LDA predicts that the (11-20) surface of SrTiF6 (R-3m) (7.2 Å film) has a calculated energy gap of 4.8 eV.
PBEsol+D3 predicts that the (010) face of monoclinic MgCu2SiSSe3 (Cm) (7.9 Å slab) has a calculated energy gap of 1.7 eV.
LDA predicts that trigonal Hf2ZrW3N6 (P3) has a calculated energy gap of 0.0 eV.
HISS gives the (010) face of monoclinic Cu2HgIn2S5 (Cm) (7.9 Å slab) a calculated energy gap of 1.9 eV.
HSE gives the (100) face of tetragonal Rb2NiCl5 (I4mm) (17.6 Å slab) (remark: doubtful: two programs disagree under PBEsol) a calculated energy gap of 1.7 eV.
HSE12s gives CaCoNi2Ga4 (R-3m) a calculated energy gap of 0.0 eV.
r²SCAN predicts that the (010) face of orthorhombic HfIn2 (Cmmm) (13.5 Å slab) has a calculated energy gap of 0.0 eV.
HSE gives a slab cut parallel to the (110) plane of NbPdZn2 (roughly 8 angstroms thick, using the ordered phase's crystallographic axes, outermost niobium atoms replaced by titanium) a calculated energy gap of 0.0 eV.
LDA predicts that a sheet of SnGeS2Se2 (P21/m) (4 layers) has a calculated energy gap of 0.3 eV.
optB88-vdW predicts that triclinic ordered Ba0.5Sr1.5Cu2O3 (P1) has a calculated energy gap of 1.8 eV.
HSE12s gives the (110) surface of ScNi2Ga (Fm-3m) (6.3 Å film) a calculated energy gap of 0.0 eV.
HSE predicts that orthorhombic PtSiS (Pca2_1) has a calculated energy gap of 1.9 eV.
HSE12s gives the (110) face of monoclinic Ta5Cu (C2/m) (6.4 Å slab) a calculated energy gap of 0.0 eV.
HSE gives the (110) face of tetragonal Y5NiSe4 (I4/m) (12.6 Å slab) a calculated energy gap of 0.0 eV.
TASK gives BaPb3Ca4Te8 (I4/mmm) a calculated energy gap of 2.0 eV.
Measurements on AgSbS2 (phase not stated) find a band gap of 1.73 eV. optPBE-vdW gives AgSbS2 (Pnma) a calculated energy gap of 1.2 eV.
AM05 predicts that a slab cut parallel to the (110) plane of SrCa4Mg (roughly 8 angstroms thick, using the ordered phase's crystallographic axes, outermost calcium atoms replaced by lanthanum) has a calculated energy gap of 0.0 eV.
HSE gives the (100) face of orthorhombic CdHg2S3 (Imm2) (12.4 Å slab) a calculated energy gap of 1.6 eV.
GGA-PBEsol predicts that a slab cut parallel to the (010) plane of Ni2SnSb (roughly 10 angstroms thick, using the ordered phase's crystallographic axes, outermost tin atoms replaced by indium) has a calculated energy gap of 0.0 eV.
r²SCAN predicts that tetragonal ordered Hf1.5Zr0.5TiNi (I4mm) has a calculated energy gap of 0.0 eV.
GGA-PBEsol predicts that a slab cut parallel to the (001) plane of Y3AlSe2 (roughly 13 angstroms thick, using the ordered phase's crystallographic axes, outermost yttrium atoms replaced by lutetium) has a calculated energy gap of 0.0 eV.
PBEsol+DMFT gives the (100) face of tetragonal Co2NiB (I-4) (8.4 Å slab) a calculated energy gap of 0.0 eV.
HSE predicts that the (100) surface of MgIrZn2 (I4/mmm) (5.7 Å film) has a calculated energy gap of 0.0 eV.
Experimentally, BaCrO4 (Pnma) has a band gap of 2.63 eV. SCAN+rVV10 gives tetragonal BaCrO4 (I4_1/amd) a calculated energy gap of 2.9 eV.